DFT results

compound  system  theory  remark  result
an isolated pair of neutral P and Cr atoms  lowest electronic state found, relative to the separate atoms  scalar-relativistic MP2  not checked against measurements  pair potential V(r) at r = 0.2 Å 6983.8 eV; pair potential V(r) at r = 0.25 Å 4474.0 eV; pair potential V(r) at r = 0.3 Å 2964.8 eV; pair potential V(r) at r = 0.35 Å 2008.8 eV; pair potential V(r) at r = 0.4 Å 1409.9 eV; pair potential V(r) at r = 0.45 Å 1023.1 eV
an isolated pair of neutral Ga and Ge atoms  lowest electronic state found, relative to the separate atoms  scalar-relativistic r2SCAN  not checked against measurements  pair potential V(r) at r = 2 Å -1.331 eV; pair potential V(r) at r = 2.2 Å -2.285 eV
isolated neutral Li–Cr diatomic system  lowest potential curve found, separated-atom asymptote set to zero  scalar-relativistic LDA  not checked against measurements  pair potential V(r) at r = 0.7 Å 65.99 eV; pair potential V(r) at r = 0.8 Å 40.38 eV; pair potential V(r) at r = 0.9 Å 24.78 eV; pair potential V(r) at r = 1 Å 15.56 eV; pair potential V(r) at r = 1.1 Å 10.26 eV; pair potential V(r) at r = 1.2 Å 7.133 eV
isolated neutral Cl–Sn diatomic system  lowest potential curve found, separated-atom asymptote set to zero  scalar-relativistic PBE0  not checked against measurements  pair potential V(r) at r = 1.2 Å 61.10 eV; pair potential V(r) at r = 1.3 Å 40.41 eV; pair potential V(r) at r = 1.4 Å 25.89 eV; pair potential V(r) at r = 1.5 Å 15.75 eV; pair potential V(r) at r = 1.6 Å 8.764 eV; pair potential V(r) at r = 1.8 Å 0.861 eV
isolated neutral F–S diatomic system  lowest potential curve found, separated-atom asymptote set to zero  scalar-relativistic MP2  not checked against measurements  pair potential V(r) at r = 0.35 Å 951.8 eV; pair potential V(r) at r = 0.4 Å 683.2 eV; pair potential V(r) at r = 0.45 Å 509.4 eV; pair potential V(r) at r = 0.5 Å 392.7 eV; pair potential V(r) at r = 0.6 Å 237.8 eV; pair potential V(r) at r = 0.7 Å 132.3 eV
isolated neutral Ar–Ca diatomic system  lowest potential curve found, separated-atom asymptote set to zero  scalar-relativistic r2SCAN  not checked against measurements  pair potential V(r) at r = 0.5 Å 834.4 eV; pair potential V(r) at r = 0.6 Å 510.4 eV; pair potential V(r) at r = 0.7 Å 333.1 eV; pair potential V(r) at r = 0.8 Å 214.3 eV; pair potential V(r) at r = 0.9 Å 137.8 eV; pair potential V(r) at r = 1 Å 92.49 eV
isolated neutral Ne–Al diatomic system  lowest potential curve found, separated-atom asymptote set to zero  scalar-relativistic CCSD(T)  not checked against measurements  pair potential V(r) at r = 0.9 Å 51.99 eV; pair potential V(r) at r = 1 Å 30.99 eV; pair potential V(r) at r = 1.1 Å 18.84 eV; pair potential V(r) at r = 1.2 Å 11.75 eV; pair potential V(r) at r = 1.3 Å 7.567 eV; pair potential V(r) at r = 1.4 Å 5.052 eV
isolated neutral Li–Rh diatomic system  lowest potential curve found, separated-atom asymptote set to zero  scalar-relativistic Hartree-Fock  not checked against measurements  pair potential V(r) at r = 0.35 Å 811.8 eV; pair potential V(r) at r = 0.4 Å 569.5 eV; pair potential V(r) at r = 0.45 Å 407.8 eV; pair potential V(r) at r = 0.5 Å 298.3 eV; pair potential V(r) at r = 0.6 Å 169.3 eV; pair potential V(r) at r = 0.7 Å 101.7 eV
an isolated pair of neutral Si and Zr atoms  lowest electronic state found, relative to the separate atoms  scalar-relativistic r2SCAN  not checked against measurements; r2SCAN's free Zr atom has a configuration that isn't the lowest in CCSD(T)  pair potential V(r) at r = 1.5 Å 11.21 eV; pair potential V(r) at r = 1.6 Å 6.410 eV; pair potential V(r) at r = 1.8 Å 0.682 eV; pair potential V(r) at r = 2 Å -1.780 eV; pair potential V(r) at r = 2.2 Å -2.556 eV
isolated neutral Ar–Pd diatomic system  lowest potential curve found, separated-atom asymptote set to zero  scalar-relativistic MP2  not checked against measurements  pair potential V(r) at r = 2.2 Å 0.050 eV; pair potential V(r) at r = 2.4 Å -0.107 eV
isolated neutral Rh–Bi diatomic system  lowest potential curve found, separated-atom asymptote set to zero  scalar-relativistic MP2  not checked against measurements; lacks spin-orbit coupling, which matters here  pair potential V(r) at r = 1.2 Å 133.9 eV; pair potential V(r) at r = 1.3 Å 86.53 eV; pair potential V(r) at r = 1.4 Å 54.86 eV; pair potential V(r) at r = 1.5 Å 33.59 eV; pair potential V(r) at r = 1.6 Å 19.51 eV
isolated neutral Tc–Ba diatomic system  lowest potential curve found, separated-atom asymptote set to zero  scalar-relativistic MP2  not checked against measurements; far from CCSD(T), as second order isn't enough  pair potential V(r) at r = 1.6 Å 15.29 eV; pair potential V(r) at r = 1.8 Å 3.504 eV